Calculated properties

metathesis reaction AlH(CH$_3$)$_2$ + AlI$_3$ → AlH(CH$_3$)I + Al(CH$_3$)I$_2$ in the gas phase | PW6B95-D3(BJ)//ωB97X-D3(BJ) (remark: not checked against measurements) | heat of reaction ΔH at 298 K: -23.5 kJ mol⁻¹
gas-phase reaction Mo((CH3)3CN)2(N(CH3)2)2 → Mo((CH3)3CN)2(N(CH3)2) + N(CH3)2 | r2SCAN+rVV10//PBE0-D3(BJ) (remark: not checked against measurements) | ΔH$_{rxn}$ at 298 K: 299.8 kJ mol⁻¹